Simulation summary

1. W4STe7 (P1), Mo substituting for W (site 1 of 4), 1 in 8: HSE06 calculated largest spacing between adjacent energy levels near the Fermi level 0.994 eV, calculated gap between the highest occupied and lowest unoccupied levels 0.994 eV
2. CsRbIn2O2 (Cm), (010) surface, 5.3 Å film: HSE06 (remark: doubtful: the cells may differ in a second way, such as a distortion that only some of them made, so their differences needn't come from the stated change) calculated minimum direct band gap 1.155 eV
3. trigonal InGa3Al2N6 (#156), Cd_Ga (site 1 of 3), 1 in every 12 substituted: PBEsol calculated largest spacing between adjacent energy levels near the Fermi level 1.140 eV, calculated gap between the highest occupied and lowest unoccupied levels 0.000 eV
4. trigonal NbTi2C3 (#164), Va_C^× (next to 3 Nb and 3 Ti), 24-site supercell: PBEsol density of states within about 0.4 eV of the Fermi energy 0.282 states/eV per atom
5. V4CrMn (P4/mmm): MS-B86bl density of states within about 0.4 eV of the Fermi energy 0.875 states/eV per atom
6. triclinic Li2SnI4 (#2), Va_I^× (5-fold site), 35-site supercell: r²SCAN0 calculated gap between the highest occupied and lowest unoccupied levels 1.900 eV, net μ_spin per cell 1 μB, maximum local spin moment 0.256 μB
7. rhombohedral Au6InBi5 (#155): r2SCAN heat of formation -0.05 eV atom⁻¹
8. VMnAl2, slab model of the (110) surface, t ≈ 12 Å, outermost Al atoms replaced with Ga: PBEsol (remark: doubtful) total magnetic moment per atom 0.16 μB per atom
9. tetragonal TiW2 (001) (#139), 14.2 Å thick film: HSE06 WF 4.04 eV
10. monoclinic CsAg3Se2 (100) (#12), 7.6 Å thick film: LDA (remark: doubtful: it includes the strain energy of another functional's geometry) surface energy 0.46 J m⁻²
11. hexagonal LaMn6Sn4Ge2 (10-11) (#191), 4.1 Å thick film: LDA WF 4.54 eV
12. hexagonal PdPtSn (#189): r2SCAN unit cell dimension a 7.291 angstrom, length of lattice vector c 3.397 angstrom